At the DFT (PBE) level, hydrogen in rhodium with 100 ppm of palladium at +1.5 GPa and 135°C (remark: positive pressure is hydrostatic tension) shows a binding energy to the trapping centre of 0.0289 eV.